Ba2AgZn4Al3 in P-4m2, No. 115, neutral silver vacancy defect (VAg), 40-atom cell / HSE06 / density of states within about 0.4 eV of the Fermi level 0.427 states/eV per atom
YPd2Al in P63/mmc, No. 194, cadmium incorporated on the aluminum sublattice (CdAl), 1 in 8 / r2SCAN / substitution energy 0.89 eV
Au6Sn2Bi3Sb in Amm2, No. 38 / PBEsol / longitudinal speed of sound in a polycrystal 2.927 km/s / transverse speed of sound in a polycrystal 1.165 km/s / elastic Debye temperature 136.7 K
BaIrPdO6 in P312, No. 149, (11-20) facet, 10.5 Å film / PBEsol / surface energy 0.94 J/m²
TiNbMo in P3m1, No. 156, manganese incorporated on the molybdenum sublattice (MnMo), 1 in 9 / r2SCAN / substitution energy 0.66 eV
Y6MnAs2 in P-62m, No. 189 / r2SCAN / volume 25.8 Å³ per atom
Ir2Si in Pnma, No. 62, (010) facet, 6.0 Å film / PBEsol / surface energy 2.53 J/m²
Co3NiSiGe in Pmn21, No. 31, (100) facet, 5.5 Å film / SOGGA / net moment 0.41 μB per atom
GaAl5P4As2 in P3m1, No. 156, indium incorporated on the gallium sublattice (InGa), 1 in 4 / r2SCAN / theoretical widest gap near the Fermi level 1.339 eV / theoretical gap between filled and empty levels 1.339 eV
Ta4AlC3 in P63/mmc / TPSS / density of states within about 0.4 eV of the Fermi level 0.314 states/eV per atom
Ta4Mo5 in I4/mmm, Hf substituting for Ta, 1 in 12 / OFR2 (remark: doubtful: it includes the strain energy of another functional's geometry) / substitution energy 0.43 eV
InGa7As2Sb6 in P1, neutral Ga vacancy (site 1 of 7), 32-atom cell / HSE06 / theoretical widest gap near the Fermi level 0.295 eV / theoretical gap between filled and empty levels 0.000 eV
Al5P4As in Cm, (010) surface, 7.8 Å film / HSE06 / ionization potential 6.19 eV
Cu2HgSiSeTe3 in Cm, No. 8, (010) facet, 12.8 Å film / HSEsol (remark: doubtful: the cells may differ in a second way, such as a distortion that only some of them made, so their differences needn't come from the stated change) / theoretical smallest direct gap 1.108 eV
delafossite YCuO2 in R-3m, No. 166, silicon incorporated on the oxygen sublattice (SiO), 6.25% Si / HSE06 / theoretical widest gap near the Fermi level 1.050 eV / theoretical gap between filled and empty levels 1.050 eV / net spin moment of the cell 2 μB / largest spin moment on one atom 0.372 μB [expt.: undoped YCuO2 (phase not stated): optical gap = 3.5 eV]
SrCu2Sn in P63/mmc, No. 194 / PET-OMAD-S (machine-learned potential) (remark: without LO-TO splitting) / top optical phonon 210 cm⁻¹
CoNi2Si3 in P21/m, No. 11 / WC / density of states within about 0.4 eV of the Fermi level 0.269 states/eV per atom
TiAu2 in I4/mmm, Zr substituting for Au, 1 in 18 / r2SCAN / substitution energy 1.02 eV
TaNb4Cu4Si4 in I4/m, No. 87, zinc incorporated on the copper sublattice (ZnCu), 1 in 8 / SevenNet-l3i5 (machine-learned potential) / substitution energy 0.09 eV
Cu2AlBS4 in C2 / B3PW91 / theoretical band gap 3.45 eV
AgTeI in C2/m, No. 12, (010) facet, 8.4 Å film / r2SCAN / work function 5.33 eV
AuSn3Sb in P1, neutral Sn interstitial, 30-atom cell / HSE06 / density of states within about 0.4 eV of the Fermi level 0.392 states/eV per atom
Co3Rh2NiAl6 in Immm, No. 71 / HSE06 / energy of formation -0.75 eV per atom
monoclinic NaSbS2 in C2/c, (001) surface, 8.5 Å film / r2SCAN / surface energy 0.23 J/m²